{"formula": "free-standing (011) slab of polar orthorhombic (Pca21) HfO2 with 8 cation layers", "case": "c-axis polarization, NH-for-O substitution on both sides of the slab (3 per side, cell area 37 Å²)", "xc": "HSE06 on r2SCAN+rVV10 geometries", "remark": "not checked against measurements", "bulk energy difference ΔE, parent phase minus monoclinic (P21/c) phase [meV per cation]": 72.4}